DFT results

HLaTe [P-6m2, #187], carriers: holes, per-atom: 0.05 | GGA-PBEsol | superconducting critical temperature Tc at a hole concentration of 0.05 per atom 2.2 K | superconducting Tc from an anisotropic calculation at a hole concentration of 0.05 per atom 4.2 K | e-ph coupling parameter with 0.05 electrons removed per atom 0.54 | ω_log at 0.05 holes/atom 14.4 meV